DFT results

a-InGaZnO4 cooled at a rate of 270 × 10¹² K/s, Ga atom (bonded to 4 O; 3.00 Å from the defect) at interstitial H (charge -1; as H on metal; nearest metals Zn at 1.7 Å, In at 1.8 Å, Ga at 3.0 Å, Zn at 3.0 Å and Ga at 3.5 Å) | HSE06 on r2SCAN geometries (remark: such values missed their lab check; a learned potential made the glass; usually not the lowest form at this charge) | ⁷¹Ga NMR quadrupolar coupling parameter C_Q 12.6 MHz